[r²SCAN] Zr4HfTaMo2C8 (space group C2/m): ρ_calc = 8.801 g/cm^3, average nearest-neighbor distance = 2.260 Å, length of lattice vector a = 11.19 Å, unit-cell parameter b = 6.455 Å, c-axis length = 6.471 Å, β angle of the conventional unit cell = 125.2 °
[r²SCAN] Al2 Au6 Ni7 Pd1 (space group C2): ρ_calc = 13.28 g/cm^3, average nearest-neighbor distance = 2.583 Å, length of lattice vector a = 5.578 Å, unit-cell parameter b = 14.12 Å, c-axis length = 5.568 Å, β angle of the conventional unit cell = 90.69 °
[r²SCAN] CsAg2Cl3 (space group Cmcm): ρ_calc = 4.091 g/cm^3, average nearest-neighbor distance = 2.734 Å, length of lattice vector a = 9.919 Å, unit-cell parameter b = 13.03 Å, c-axis length = 5.716 Å, average distance between Cl and its 2 nearest neighbours = 2.597 Å
[r²SCAN] ordered Ba0.5Sr0.5Si2 (space group P2/m): ρ_calc = 3.801 g/cm^3, average nearest-neighbor distance = 2.688 Å, average distance between Ba and its 6 nearest neighbours = 3.268 Å, average distance between Sr and its 6 nearest neighbours = 3.212 Å